tetragonal Os2TbLaP2O2 (#99) by HSE06 hybrid DFT (remark: 4f levels left out) → computed bandgap energy 0.00 eV
cubic PbNa6I8 (#225) by r2SCAN+rVV10 → ∂Eg/∂p -83.6 meV/GPa, computed band-gap deformation potential dE_g/d ln V 1.38 eV, computed direct band gap deformation potential ∂Eg,dir/∂ln V 0.65 eV, bulk modulus (K) 16.5 GPa
Na2Al2Si3O10·2H2O (Fdd2) by r2SCAN meta-GGA → mh* (∥ c) 1.3 m₀
orthorhombic Mn5LaSi3 (#63) by r2SCAN meta-GGA → Bader partial charge averaged over La sites 1.57 e, Bader partial charge averaged over Mn sites 0.32 e, Bader partial charge averaged over Si sites -1.05 e